## an O vacancy near the interface of SiO2 on 4H-SiC(1-100), 0.4 Å into the amorphous SiO2 from interface 1, at a site bonded to 2 Si
TASK results
remark: one site in one model; its rebonding leaves an atom further out short of a bond; involves a charge that breaks a bond of the interface's own; the same calculation in HSE06 missed its lab check
defect level (0/-1) above E_V of 4H-SiC: 2.42 eV